formula; symmetry; functional; lowest zone-centre optic mode frequency (negative when imaginary) [cm-1]
HgCdMg2Te4; I-4, no. 82; PBEsol+D3; 25.04